Simulation summary

| formula | space group | method | remark | formation enthalpy [eV/atom] | measured |
|---|---|---|---|---|---|
| PdLaP | P-6m2, No. 187 | TPSS | - | -1.28 | - |
| GaCu5 | Cmmm, No. 65 | LDA | doubtful: it includes the strain energy of another functional's geometry | -0.07 | - |
| HgMg6S6Se | R3m, No. 160 | r2SCAN+rVV10 | - | -1.46 | - |
| NiHfSi | P4/nmm, No. 129 | PBEsol | - | -0.90 | - |
| NaTlS2 | R3m | RPA@r2SCAN | - | -0.72 | - |
| K2TeCl4 | I4/mmm, No. 139 | PBEsol | - | -1.37 | - |
| Ti2Hf2P | P-3m1, No. 164 | r2SCAN | - | -0.36 | - |
| Ag2CuMg4 | R-3m, No. 166 | rev-vdW-DF2 | doubtful: it includes the strain energy of another functional's geometry | -0.13 | - |
| BiSb3Te6 | R3m, No. 160 | optB88-vdW | doubtful: it includes the strain energy of another functional's geometry | -0.15 | - |
| orthorhombic MgSiN2 | Pna21 | PET-MAD-S 1.6 (machine-learned potential) | - | -1.39 | - |
| chalcopyrite cadmium silicon diarsenide | - | PBEsol | doubtful: two programs disagree under PBEsol | -0.09 | formation enthalpy = -74.5 kJ/mol |
| MgZnSn | F-43m | HSE06 | doubtful: it includes the strain energy of another functional's geometry | -0.10 | - |
| ordered AlP0.8As0.2 | I-4m2, No. 119 | r2SCAN | - | -0.72 | - |
| SnCd2Mg | P4/mmm, No. 123 | WC | - | -0.08 | - |
| LaScCu2O2Te2 | P4mm | SevenNet-l3i5 (machine-learned potential) | - | -1.77 | - |
| RhRuFeGe | F-43m, No. 216 | HSE06 | - | -0.58 | - |